compound  space group  system  functional  remark  CBM depth below vacuum [eV]
Pb4SnS5  R-3m, rhombohedral  (11-20) surface, film 4.2 angstroms in thickness  GGA-PBEsol  -  3.2
K2NiF4  I4/mmm  (001) surface, 13.0 Å film  GGA-PBEsol  not the ground state  3.2
scheelite-type cesium pertechnetate  -  (001) surface, film 13.9 angstroms in thickness  GGA-PBEsol  -  3.7
In2S2Se  R-3m, rhombohedral  sheet, 2 monolayers  r²SCAN+D3(BJ)  doubtful: the cells may differ in a second way, such as a distortion that only some of them made, so their differences needn't come from the stated change  5.6
MgSn4ZnO6  Cm, monoclinic  sheet, 1-layer-thick film  HISS  doubtful  2.3
Cs2MgBr4  I4/mmm, tetragonal  (100) surface, film 10.7 angstroms in thickness  HSE  -  1.6
GaAl4P2As3  I-4m2  (100) surface, 4.0 Å film  r²SCAN  -  3.5
AcHO2  P21/m, monoclinic  (010) surface, film 12.2 angstroms in thickness  TPSS  -  1.1